Within r2SCAN meta-GGA, Ag₄GeP₁₀ (R3m, #160) is found to have an electrons per atom (filled shells, Ag 4d) of 9.8, a band centre from the Fermi level (filled shells, Ag 4d) of -4.75 eV, an electrons per atom (filled shells, Ge 4s) of 1.7, a band centre from the Fermi level (filled shells, Ge 4s) of -8.50 eV, an electrons per atom (filled shells, Ge 4p) of 2.4 and a band centre from the Fermi level (filled shells, Ge 4p) of -3.85 eV.

La2As4O9 (P-1) was studied in r2SCAN meta-GGA, where its electrons per atom (filled shells, La 5d) equals 1.1, its band centre from the valence band top (filled shells, La 5d) equals -3.27 eV, its electrons per atom (filled shells, La 4f) equals 0.2, its band centre from the valence band top (filled shells, La 4f) equals -2.28 eV, its electrons per atom (filled shells, As 4s) equals 1.3 and its band centre from the valence band top (filled shells, As 4s) equals -6.92 eV.